DFT results

At the ωB97M-V/SMD//B3LYP-D4 with no outer waters level, the neutral complex [Fe(C$_{4}$H$_{4}$O$_{6}$)(H$_{2}$O)$_{3}$] in water (octahedral, quintet, ligand bound by 1 alcohol OH and 2 carboxyl O, protonated at alcohol O and coordinated alcohol O; ligand, in any protonation state: L-tartrate) shows a minimum WBI of the Fe–O bonds to the ligand's carboxyl donor atoms of 0.18, a largest Wiberg bond index between Fe and a carboxyl O of the ligand of 0.21, a Wiberg bond order from Fe to the ligand's alcohol OH of 0.13 and a WBI(Fe–OH₂) of 0.15.
At the ωB97M-V/SMD//B3LYP-D4 with no outer waters level, the neutral complex [Fe(C$_{2}$O$_{4}$)(H$_{2}$O)$_{4}$] in water (octahedral, quintet, ligand bound by 2 carboxyl O; ligand, in any protonation state: oxalate) shows a minimum WBI of the Fe–O bonds to the ligand's carboxyl donor atoms of 0.17, a largest Wiberg bond index between Fe and a carboxyl O of the ligand of 0.22, a smallest Fe–O(water) Wiberg bond index (WBI) of 0.14 and a Fe–H₂O Wiberg bond order (highest value) of 0.15.